First-principles data

Calculations on PF3 adsorbed on Mo(110) with an I precoverage of 3.4 nm⁻² (A = 1.75 nm²) with RPBE//rev-vdW-DF2 (remark: the same calculation in rev-vdW-DF2 missed its lab check on clean surfaces; the clean surface's cell may differ in width) yield an adsorption energy difference from the bare surface (positive if weaker) of -0.05 eV.
Calculations on H2 adsorbed on Ru(0001) precovered with 5.9 C2H5 per nm² (1.02 nm² cell) with r²SCAN+rVV10//rev-vdW-DF2 (remark: the same calculation in rev-vdW-DF2 missed its lab check on clean surfaces; a stray imaginary mode, so a lower structure may lie near; an adsorbed state may be short-lived; it may split as it lands; it binds differently on the clean surface) yield an adsorption energy difference from the bare surface (positive if weaker) of 0.63 eV.